Simulation summary

## PrNi2SiGe (Cmcm)
PET-OMat-S (machine-learned potential) results
remark: not the ground state
bulk modulus: 117 GPa

## HfV2C2N (P3m1), using the HfTi2C2N cell parameters
DFT-r2SCAN results
resistivity times mean free path, ρλ (along c): 42.83 10⁻¹⁶ Ω m²

## Ba2CuAg3O4 (C2/m)
DFT-r2SCAN results
volume: 18.0 Å³ per atom

## Zn5SSe4 (R3m), -1.2% (11-20) biaxial strain
DFT-PBEsol results
volume: 21.4 Å³ per atom

## CdMn2SnO6 (R3)
DFT-PBEsol results
remark: without LO-TO splitting
highest zone-center phonon: 566 cm⁻¹

## HfTi2Pt4Sb4 (I-42m)
DFT-PBEsol results
remark: without LO-TO splitting
highest zone-center phonon: 263 cm⁻¹

## Pt5Cd (C2/m)
DFT-HSE06 results
theoretical band gap: 0.00 eV

## SnSTe (P3m1)
r2SCAN+D3(BJ) results
lowest optical phonon at the zone centre (negative if imaginary): 23.32 cm⁻¹

## MgMoN2 (P6_3/mmc)
DFT-HSE06 results
theoretical band gap: 1.22 eV

## BAl4Sb3As2 (R3m)
optB88-vdW results
remark: doubtful: it includes the strain energy of another functional's geometry
formation energy: -0.04 eV per atom

## InAl2BSb4 (R3m)
MACE-MPA-0 (machine-learned potential) results
shear modulus (Hill average): 20.38 GPa
Young's modulus (Hill average): 54.12 GPa
elastic constant C11: 79.63 GPa
elastic constant C12: 35.79 GPa
elastic constant C13: 36.51 GPa
elastic constant C33: 96.20 GPa

## TiGa (Amm2)
PET-MAD-S 1.6 (machine-learned potential) results
energy relative to the P4/mmm structure: 73.86 meV/atom

## Ba4In2AlGaO10 (Imm2)
DFT-r2SCAN results
theoretical band gap: 2.28 eV

## SrCaNCl (R3m)
DFT-r2SCAN results
volume: 21.0 Å³ per atom

## potassium hexaiodotellurate(IV) (K2TeI6) (Fm-3m)
DFT-HSE06 results
volume: 45.0 Å³ per atom

## RuSn2 (I4/mcm), +1.6% biaxial strain in the (100) plane, other dimensions held
DFT-PBEsol results
lowest optical phonon at the zone centre (negative if imaginary): 73.89 cm⁻¹